1. surface reaction Al(CH₃)₃(ads) + MoOCl₃(ads) → Al(CH₃)₃Cl(ads) + MoOCl₂(ads) on Mo(110): RPBE//rev-vdW-DF2 (remark: this method puts whole depositions too far uphill; a pose with a barely broken bond is lower) ΔE_rxn (species adsorbed separately) 0.14 eV